At the r²SCAN level, Pt2Mo-type MoNi2 (under biaxial strain of -4.5% in the (001) plane) shows a lattice constant a of 2.480 Å, a lattice constant b of 3.471 Å, a lattice constant c of 7.991 Å, a density of 10.30 g/cm³, a mean distance to the nearest neighbour of 2.468 Å and a shortest distance from Mo to its first shell of neighbours of 2.480 Å.